DFT results

- ordered CuAlSe0.5S1.5 (C2, monoclinic), +2% uniaxial strain along [010], other dimensions held: PET-OMAD-S (machine-learned potential) (remark: without LO-TO splitting) top optical phonon 413 cm-1
- Al5N2P2As (Imm2, orthorhombic), on the lattice of Ga5N2P2As: r2SCAN (remark: without LO-TO splitting) top optical phonon 572 cm-1